compound	space group	method	energy separation ΔE to the next valence band [eV]
Al2SnO4	Ama2	DFT-r2SCAN	0.04
C₁₅H₁₁BrO	P1̄	r2SCAN+rVV10	0.11
Bi₃SeCl₇	P3m1	r2SCAN+rVV10	0.13
C₁₀H₁₂N₈O₄	C2/c	r2SCAN+rVV10	0.00
Dy3ONS2	C2/m	DFT-r2SCAN	0.06
Cs₃RbAu₂Sb₂	Pm	r2SCAN+rVV10	0.69
Rb₃YTa₂O₈	P3̄m1	DFT-r2SCAN	0.00
CuAuGa₂S₄	I4̄	DFT-r2SCAN	0.09
K₂Ga₂O(BO₃)₂	P321	DFT-r2SCAN	0.00
C₃H₅F₆FeN₄O₃P	P1̄	r2SCAN+rVV10	0.00
LiCa₂NSe	P4/mmm	DFT-r2SCAN	0.00
Rb₂Th(AsO₄)₂	P2₁/c	DFT-r2SCAN	0.00
C₁₈H₁₂N₂O₆	P1̄	r2SCAN+rVV10	0.34
C12H15N7O2	P21/m	r2SCAN+rVV10	0.21
CsK₂CuS₂	Pnnm	r2SCAN+rVV10	0.00
krauskopfite (BaSi₂O₄(OH)₂·2H₂O)	-	DFT-r2SCAN	0.00
Tl₃HoSc₂Te₆	C2/m	r2SCAN+rVV10	0.92
arsenic monosulfide	C2/m	r2SCAN+rVV10	1.79
Cs₂TlHCl₆	I4mm	r2SCAN+rVV10	0.13
Cs(NH₃)NH₂	Pnma	DFT-r2SCAN	0.00
Pb₃Sb₂Te₂S₄	R3̄m	r2SCAN+rVV10	0.56
rubicline (RbAlSi₃O₈)	-	DFT-r2SCAN	0.08
NaSr₃Cl₇	Cmcm	r2SCAN+rVV10	0.00
K₂PbZrS₄	P2/m	r2SCAN+rVV10	0.94